DFT results

compound; symmetry; method; bulk modulus B0 [GPa]
Al4TeS3; Cm; HSE06+D3(BJ); 34